Simulation summary

Crystal & Symmetry & System & Method & Remark & a$_{iso}$(²⁷Al) [MHz] & ²⁷Al dipolar hyperfine coupling b (A$_∥$ = a$_{iso}$ + 2b) [MHz] \\
\hline
wurtzite aluminum nitride & P6$_3$mc & pair made of Mg replacing Al and Zn replacing Al, charge +1, spin 3/2, about C1 symmetry, nucleus: Al with 4 N at 1.87 to 1.91 Å, 1.91 Å from the atom with the most spin & hybrid DFT (HSE06) & the ground state is unsure; the isotropic part lacks core polarization & -8.16 & 0.42 \\
α-Al2O3 & R-3c & C on O's site next to Ga on Al's site, charge -1, spin 1/2, about C1 symmetry, nucleus: Al with 5 O at 1.87 to 2.08 Å and 1 C at 1.97 Å, 1.97 Å from the atom with the most spin & DD-PBE0 on HSE06 geometries & the isotropic part lacks core polarization & 80.0 & 8.17 \\